First-principles data

Q: What does r2SCAN+rVV10 give for a shorted capacitor of wurtzite ZnO (0001) between Ta-ended TaC(111) electrodes (8 cation planes thick, rock-salt TaC strained to fit the film, single domain, at the interface that the polarization points toward) (remark: not checked against measurements; an interface reacted; the film reconstructed here)?
A: The number of contacts from film O to electrode Ta, normalized by interface area is 33.3 per nm², the d_min(O_film–Ta_electrode) is 2.20 Å and the mean separation of film O and electrode Ta atoms in contact across the interface is 2.21 Å.

Task: estimate the r2SCAN+rVV10 result for an orthorhombic (Pca2_1) Hf0.5Zr0.5O2(001) ferroelectric capacitor with Ta-terminated TaN(111) electrodes at zero bias (8 cation planes thick, ordered alloy, rock-salt TaN strained to fit the film, abrupt single-domain model, polarization counted from cubic fluorite, with 1/2 F added for each outermost cation at its top interface, polarized away from the top interface, at the interface that the polarization points away from) (remark: not checked against measurements; an electrode reconstructed; the film reconstructed here).
Answer: number of contacts from film O to electrode Ta, normalized by interface area 20.2 per nm², d_min(O_film–Ta_electrode) 1.94 Å, mean separation of film O and electrode Ta atoms in contact across the interface 2.21 Å, number of contacts from film F to electrode Ta, normalized by interface area 5.0 per nm², d_min(F_film–Ta_electrode) 2.09 Å and mean separation of film F and electrode Ta atoms in contact across the interface 2.16 Å